{"compound": "cubic Br6CaGe", "space_group": "No. 225", "system": "in the unit cell of SrGeBr6", "method": "HSE06 hybrid DFT", "avg. NN distance rNN [Å]": 2.567, "avg. NN distance at the Ca site (6 neighbors) [Å]": 3.014}
{"compound": "orthorhombic GeNbV2", "space_group": "No. 40", "method": "PET-MAD-S 1.6 (machine-learned potential)", "bulk elastic modulus [GPa]": 152}
{"compound": "monoclinic ordered HfW0.5Mo0.5Cr", "space_group": "No. 12", "method": "rVV10", "DOS near EF (about ±0.2 eV) [states/eV per atom]": 0.560}
{"compound": "orthorhombic Ge3Pd2Pt4", "space_group": "No. 38", "system": "uniaxially strained by -1% along [010]", "method": "DFT-LDA", "DOS near EF (about ±0.2 eV) [states/eV per atom]": 0.239}
{"compound": "cubic CaHgKSb", "space_group": "No. 215", "system": "in the unit cell of KBaHgSb", "method": "GGA-PBEsol", "isotropic Poisson ratio (VRH)": 0.165, "speed of sound (longitudinal, polycrystalline) [km/s]": 2.428, "polycrystalline transverse sound velocity [km/s]": 1.538, "Debye temperature derived from elastic moduli [K]": 154.5}
{"compound": "tetragonal ordered VMn2Ge0.5Si0.5", "space_group": "No. 123", "method": "GGA-PBEsol", "C33 [GPa]": 446.0, "C44 [GPa]": 113.7, "isotropic Poisson ratio (VRH)": 0.294, "speed of sound (longitudinal, polycrystalline) [km/s]": 7.320, "polycrystalline transverse sound velocity [km/s]": 3.953, "Debye temperature derived from elastic moduli [K]": 585.0}
{"compound": "V2CrRuN4", "space_group": "P3m1", "system": "-1.2% uniaxial strain along [1-100]", "method": "r²SCAN-L", "DOS near EF (about ±0.2 eV) [states/eV per atom]": 0.627}
{"compound": "cubic IrLiNbTl", "space_group": "No. 216", "method": "HSE06 hybrid DFT", "calculated band gap Eg [eV]": 1.36}